Calculations on Ta5Pt in Cmmm with EAM (force field) (remark: without LO-TO splitting) yield a highest Γ-point phonon frequency of 162 cm⁻¹. With DFT (PBEsol), we obtain for intermetallic HfAuAg in No. 129 (remark: without LO-TO splitting) a highest Γ-point phonon frequency of 163 cm⁻¹. Calculations on In₆TeS₂Se₃ in No. 8 with rVV10 (remark: without LO-TO splitting) yield a highest Γ-point phonon frequency of 269 cm⁻¹. Calculations on intermetallic Mg₃Y₂Co₂ in No. 65 with DFT (PBEsol) (remark: without LO-TO splitting) yield a highest Γ-point phonon frequency of 250 cm⁻¹. With PET-OMAD-S (machine-learned potential), we obtain for LaZr2Ir2 in I4/mmm (remark: without LO-TO splitting) a highest Γ-point phonon frequency of 220 cm⁻¹. With SevenNet-l3i5 (machine-learned potential), we obtain for intermetallic Ir₂CoZn in No. 99 (remark: without LO-TO splitting) a highest Γ-point phonon frequency of 230 cm⁻¹. Calculations on intermetallic Mg₄NiCu in No. 124 with DFT (PBEsol) (remark: without LO-TO splitting) yield a highest Γ-point phonon frequency of 291 cm⁻¹. With MACE-MPA-0 (machine-learned potential), we obtain for Nb5Mo in Cmmm (remark: without LO-TO splitting) a highest Γ-point phonon frequency of 228 cm⁻¹. With PET-OMAD-S (machine-learned potential), we obtain for CaCu2Al2 in P4/nmm (remark: without LO-TO splitting) a highest Γ-point phonon frequency of 305 cm⁻¹. Calculations on SrIn2P2 in R-3m with DFT (PBEsol) (remark: without LO-TO splitting) yield a highest Γ-point phonon frequency of 271 cm⁻¹. With DFT (PBEsol), we obtain for intermetallic TiNi₅Cu₂ in No. 139 (remark: without LO-TO splitting) a highest Γ-point phonon frequency of 288 cm⁻¹. With PET-OMat-S (machine-learned potential), we obtain for Ti4FeNi in P4/mmm (remark: without LO-TO splitting) a highest Γ-point phonon frequency of 329 cm⁻¹. Calculations on CaCu2Ge in P63/mmc with PET-MAD-S 1.6 (machine-learned potential) (remark: without LO-TO splitting) yield a highest Γ-point phonon frequency of 247 cm⁻¹. Calculations on MgNb2S4 in Pnnm with DFT (PBEsol) (remark: without LO-TO splitting) yield a highest Γ-point phonon frequency of 435 cm⁻¹. With DFT (PBEsol), we obtain for intermetallic Sc₄RhPt₂Zn in No. 166 (remark: without LO-TO splitting) a highest Γ-point phonon frequency of 258 cm⁻¹. Calculations on barium copper oxide (Ba₃Cu₂O₆) in No. 139 with DFT (PBEsol) (remark: without LO-TO splitting) yield a highest Γ-point phonon frequency of 432 cm⁻¹. With PET-OMat-S (machine-learned potential), we obtain for lanthanum platinum gold silicide (LaPtAuSi₂) in No. 129 (remark: without LO-TO splitting) a highest Γ-point phonon frequency of 344 cm⁻¹. Calculations on intermetallic Ta₄W₅ in No. 164 with DFT (PBEsol) (remark: without LO-TO splitting) yield a highest Γ-point phonon frequency of 200 cm⁻¹. With PET-OMat-S (machine-learned potential), we obtain for Ni8In in I4/mmm (remark: without LO-TO splitting) a highest Γ-point phonon frequency of 267 cm⁻¹. Calculations on intermetallic Pt₃Cu₄Al in No. 160 with DFT (PBEsol) (remark: without LO-TO splitting) yield a highest Γ-point phonon frequency of 362 cm⁻¹. With MACE-MPA-0 (machine-learned potential), we obtain for indium aluminum phosphide (In₂Al₃P₅) in No. 5 (remark: without LO-TO splitting) a highest Γ-point phonon frequency of 413 cm⁻¹. Calculations on intermetallic Mn₂FeSn in No. 216 with PET-OMat-S (machine-learned potential) (remark: without LO-TO splitting) yield a highest Γ-point phonon frequency of 251 cm⁻¹. Calculations on intermetallic Ca₃Pd₂Au₇ in No. 12 with PET-MAD-S 1.6 (machine-learned potential) (remark: without LO-TO splitting) yield a highest Γ-point phonon frequency of 204 cm⁻¹. Calculations on scandium niobium boride (ScNbB₃) in No. 63 with PET-MAD-S 1.6 (machine-learned potential) (remark: without LO-TO splitting) yield a highest Γ-point phonon frequency of 691 cm⁻¹.